Calculated properties

clean Co(0001) surface, reaction Ru(tmm)(CO)3 → Ru(tmm)(CO)3* (between the inhibitors; Ru(tmm)(CO)3 = tricarbonyl(trimethylenemethane)ruthenium) at a full inhibitor layer of trimethoxy(propyl)silane (bound by Si(nPr)(OMe)3 → SiC6H15O3* + ½ H2; 1.4 per nm²), 1.47 nm² periodic slab, gas held at 10 Pa; transition-state theory on r2SCAN+rVV10 (remark: not checked against measurements; from a constrained structure, not a true saddle; the top may be a constrained point on the way into the layer; with estimated vibrations); log10 of the net rate per site in s⁻¹ at 150 °C, ignoring competing reactions: 0.5; log10 of the net rate per site in s⁻¹ at 250 °C, ignoring competing reactions: 0.2; log10 of the net rate per site in s⁻¹ at 350 °C, ignoring competing reactions: 0.1